Computed values

Calculations on Si on C's site at the Si core of the Lomer edge dislocation in SiC in F-43m (Burgers vector 1/2⟨110⟩, line along ⟨110⟩, glide plane (001), core structure: 5/7 ring, one defect per 12.3 Å of line) with DFT-r2SCAN (remark: the crystal between the cell's cores is strongly sheared) yield a distance from Si to its nearest atom (in the bulk, charge 0) of 2.15 Å, a Löwdin charge of Si (in the bulk, charge 0) of -0.18 e and a relaxation volume (in the bulk, charge 0) of 15.8 Å³.
Calculations on C on O's site in α-quartz SiO2 in P3221 (in its lowest form at each charge) with DFT-r2SCAN (remark: not checked against measurements) yield a relaxation volume (charge -1, Fermi level at the valence band top) of 9.7 Å³ and a relaxation volume (charge -1, Fermi level at the conduction band bottom) of -5.2 Å³.
Calculations on an isolated pair of neutral K and V atoms (lowest electronic state found, positive if the V end is positive) with scalar-relativistic r²SCAN yield a dipole moment (1.8 Å apart) of -3.43 D, a dipole moment (2 Å apart) of -5.59 D, a dipole moment (2.2 Å apart) of -5.39 D, a dipole moment (2.4 Å apart) of -4.99 D and a dipole moment (2.6 Å apart) of -5.09 D.
Calculations on the (10-11) surface of Ni2Al3 in P-3m1 (outer planes as cut: Ni/Ni/Al/Al2 at depths of 0.0/0.1/1.4/1.5 Å, axes: 4.0 × 4.0 × 4.9 Å) with optB88-vdW//rev-vdW-DF2 (remark: not checked against measurements) yield a work function of 4.65 eV.
Calculations on one He atom in amorphous TiO2 with rev-vdW-DF2 on r²SCAN+rVV10 geometries (remark: not checked against measurements; a learned potential made the glass) yield a solution energy at the lowest site (from the free gas, negative if bound, median over 5 cells) of 0.16 eV.
With ωB97M-V//ωB97X-D3(BJ), we obtain for gaseous Hf(SH)4 (name: tetrakis(sulfanyl)hafnium) (remark: not checked against measurements) a vertical ionization energy of 9.96 eV, an adiabatic ionization energy of 9.22 eV, a vertical electron affinity of 0.73 eV, an adiabatic electron affinity of 1.24 eV and an anion vertical detachment energy of 1.65 eV.
With DFT-r2SCAN, we obtain for a substitutional carbon impurity next to an interstitial hydrogen atom (C_Si–H_i) in silicon-I (charge -1, C3v symmetry, local vibrational mode: the 3rd highest of 4, 2-fold degenerate) a harmonic wavenumber of 657 cm-1, a harmonic wavenumber (64-site cell, one k-point) of 669 cm-1, a harmonic wavenumber (D in place of the defect's H) of 622 cm-1 and a harmonic wavenumber (¹³C in place of ¹²C at the defect's C) of 638 cm-1.
With RPBE//r²SCAN+rVV10, we obtain for RuO4 adsorbed on clean TiN(100) surface (1.16 nm² periodic slab model) (remark: not checked against measurements; the adsorbed molecule has a nearly broken bond) a molecular adsorption energy (negative if bound) of -5.97 eV.
Calculations on a normal Si–Si bond in the vicinity of the Si(001)-SiO2 interface (model no. 2) (1.9 Å into the Si from interface 1, total charge 0, reaction: Si-Si + H2O → Si-OH + H-Si) with RPBE (remark: one path at one site in one model; not checked against measurements) yield a forward barrier of 1.67 eV, a reverse barrier of 1.90 eV and a reaction energy (final less initial state) of -0.24 eV.
With HSE06 on r²SCAN geometries, we obtain for an added Mo atom in a-GeO2 (mean over the most stable site of each cell) (remark: not checked against measurements; a learned potential made the glass) a transition level above valence band (+3/+2) of 2.10 eV, a transition level above valence band (+2/+1) of 2.61 eV and a transition level above valence band (+1/0) of 3.81 eV.
With r²SCAN+rVV10, we obtain for wurtzite AlN co-doped with Sr (8.33% of cation sites) and Sn (8.33% of cation sites) (zero stress, single Al40Sr4Sn4N48 SQS, monodomain state) a clamped-ion piezoelectric constant e33 of -0.45 C/m², an internal-strain part of the piezoelectric constant e33 of 1.77 C/m² and a clamped-ion elastic constant C33 of 420 GPa.
Calculations on an isolated neutral Mg–Mn atom pair (most stable electronic state found, E = 0 for the dissociated atoms) with scalar-relativistic LDA (remark: not checked against measurements) yield an interaction energy (0.45 Å apart) of 836.8 eV, an interaction energy (0.5 Å apart) of 611.6 eV, an interaction energy (0.6 Å apart) of 352.9 eV, an interaction energy (0.7 Å apart) of 221.0 eV, an interaction energy (0.8 Å apart) of 143.3 eV and an interaction energy (0.9 Å apart) of 92.04 eV.
With rev-vdW-DF2, we obtain for OH substituting for Se in freestanding single-layer GaSe a most stable charge with Fermi level in mid gap of 1 e.
With rev-vdW-DF2, we obtain for C adsorbed on Ru(10-10) (C at its most stable site, 1.4 atoms/nm²) a vibrational frequency of C in the fixed host (lowest of three modes) of 297 cm⁻¹, a vibrational frequency of C in the fixed host (middle of three modes) of 451 cm⁻¹ and a vibrational frequency of C in the fixed host (highest of three modes) of 544 cm⁻¹.
With r²SCAN+rVV10, we obtain for the etch step (*N)2(*NH)TiF + H2O(g) → (*N)2TiF(OH)···*NH2 (H2O adding across the Ti-N back bond (to *NH); Ti in place of the reacting Si atom) on β-Si3N4(0001) with 6.0 NH2 and 6.0 NH per nm² (1.50 nm² cell) (remark: charges from the smooth valence density) a total Bader charge of the atoms that came from the gas (at the transition state) of -0.08 e and a total Bader charge of the atoms that came from the gas (with the products adsorbed) of -0.14 e.
Calculations on interstitial H (charge 0; as H on metal; nearest metals Zn at 1.8 Å, Zn at 1.8 Å, Ga at 2.5 Å, Zn at 2.9 Å and Zn at 3.0 Å) in amorphous In-Ga-Zn-O (In:Ga:Zn = 1:1:2) with HSE06 on r²SCAN geometries (remark: not checked against measurements; a learned potential made the glass; the structure isn't a minimum in HSE06; this form is never the stable one in HSE06) yield a standard deviation of the whole ESR pattern from In, Ga and H hyperfine splittings of 16.2 mT, a standard deviation of the whole ESR pattern from In, Ga and H hyperfine splittings (without the nucleus that adds most) of 2.6 mT and a participation ratio of the spin (as a share of a cell of about 160 atoms) of 0.038.